Computed values

According to ωB97M-V//ωB97X-D3(BJ), the gas-phase dissociation GaOBr⁻ → GaO + Br⁻ (remark: not checked against measurements) has a dissociation energy D_0 of 1.64 eV.